DFT results

LiAg3TiSe3S (R3m) by r2SCAN => V/N 24.9 Å^3/atom
Ca₃Zn₃BiAs₂H₃ (R3, rhombohedral) by PET-OMat-S (machine-learned potential) => V/N 18.7 Å^3/atom